Calculated properties

* Mn3BC (space group Cmcm): DFT-r2SCAN volume 9.6 Å³/atom